Q: What does r2SCAN+rVV10 give for SiMe3(NMe2) adsorbed on fluorinated monoclinic HfO2(-111), with 18.3 F per nm² (coverage 0.76 per nm², intact) (remark: the surface is metastable, as it has a lower form; a bond of the surface opens)?
A: The Bader charge on the adsorbate (net, positive for electron loss) is 0.22 e and the adsorption-induced change in vacuum level, ΔE_vac is -2.15 eV.

Q: What does r2SCAN give for an O atom (bonded to 2 In and 2 Zn at 1.96 to 2.24 Å) in amorphous indium gallium zinc oxide with an atomic ratio of In:Ga:Zn = 2:2:1 (defect-free, quenched sample 8) (remark: such values missed their lab check; a learned potential made the glass)?
A: The C_Q(¹⁷O) is 2.81 MHz and the asymmetry parameter η of the electric field gradient tensor is 0.56.

Q: What does r2SCAN+rVV10//rev-vdW-DF2 give for the elementary step SiHCH3* + * → CH3* + SiH* on Mo(110) (remark: not checked against measurements)?
A: The reaction energy at infinite separation of the adsorbed species is -0.10 eV.

Task: estimate the ωB97M-V//r2SCAN+rVV10 result for the reaction O-H* + HfI4 → O-HfI3* + HI on methyl-functionalized amorphous SiO2 (model of SiOCH) with 2.8 Si-CH3/nm² and 1.4 OH/nm² (1.45 nm² cell) (remark: r2SCAN+rVV10 missed its lab check on barriers; one patch of a glass that a learned potential made; the slab may have a lower form).
Answer: activation barrier from the adsorbed state 0.77 eV and energy of the transition state with respect to the separated reactants -0.38 eV

Task: estimate the PBEsol on HSE06 geometries result for B in an interstitial position (B_i) in Si (charge 0, spin 1/2, about Cs symmetry, nucleus: Si with 4 Si at 2.34 to 2.35 Å, 3.48 Å from the atom with the most spin, mean of 2 alike) (remark: this charge is never the stable one).
Answer: net spin within the atom's Voronoi cell 0.030 electrons

Q: What does PBE0-D3(BJ)//ωB97X-D3(BJ) give for the gas-phase dissociative ionization e⁻ + HfCl4(NHMe2) → HfCl3(NHMe2)⁺ + Cl + 2 e⁻ (remark: not checked against measurements)?
A: The 0 K thermochemical limit for the reaction is 10.59 eV.

Task: estimate the r2SCAN+rVV10 result for the reaction N-GaMe2* + NH2 → N-GaMe(CH2)* + NH3 (hydrogen abstraction by a radical; following N-H* + GaMe3 → N-GaMe2* + CH4; the grafted Ga is bonded to one N and one NH2 of the surface) on GaN(10-10) surface with one NH2 bonded to each topmost Ga atom and one H to each topmost N atom (0.99 nm² cell) (remark: charges from the smooth valence density).
Answer: Bader partial charge q of the C reaction center in the transition state -0.48 e, Bader partial charge q of the H reaction center in the transition state 0.21 e and Bader partial charge q of the N reaction center in the transition state -1.00 e

Task: estimate the r2SCAN+rVV10 result for Pca2₁ Hf0.5Zr0.5O2 with Al on 3.12% and Ta on 3.12% of the cation sites (stress-free, one quasi-random Hf15Zr15AlTaO64 cell, uniform polarization reversal with oxygen crossing the cation planes, through Pbcm) (remark: this method missed its lab check; real films switch at far lower fields).
Answer: intrinsic coercive field for forward switching, from the steepest slope of the energy path 14.0 MV/cm and Ec (intrinsic, max. path slope, backward) 14.1 MV/cm